amorphous In-Ga-Zn oxide (In:Ga:Zn = 1:3:6), O atom (bonded to 1 Ga and 3 Zn at 1.87 to 2.06 Å), defect-free, quenched sample 5 / r²SCAN (remark: such values missed their lab check; a learned potential made the glass; the sign means little, as η is near 1) / ¹⁷O QCC (C_Q): 1.82 MHz / quadrupolar asymmetry: 0.97
tetragonal (P42/nmc) HfO2 with Al on 12.5% of the cation sites and W on 6.25% of the cation sites, stress-free, one quasi-random Hf26Al4W2O64 cell / r2SCAN+rVV10 (remark: this method missed its lab check; the tetragonal cell is distorted, and is tetragonal only on average) / relative energy (polar Pca2_1 phase = 0): -39.2 meV per formula unit
HCOOH* → HCO* + OH* over Ir(111) precovered with acetylacetonate at 1.9 nm⁻², 1.61 nm² cell, acac: acetylacetonate / rev-vdW-DF2 (remark: not checked against measurements) / reaction energy with each species adsorbed separately: -0.07 eV
reaction Me-amd* → CH3NC(CH3)NCH2* + H* on Ni/Si-terminated NiSi(010) (axes b < a < c), Me-amd: N,N'-dimethylacetamidinate / rev-vdW-DF2 (remark: this method missed its lab check; the barrier may be too low, as DFT didn't follow the whole path) / ETS − EIS, with the adsorbed reactant as initial state: 1.18 eV